First-principles data

| Crystal | Space group | Case | Theory | Surface energy [J/m²] |
|---|---|---|---|---|
| Ca₃LaTi₄N₈ | Cmm2 | (100) slab | r2SCAN | 1.3 |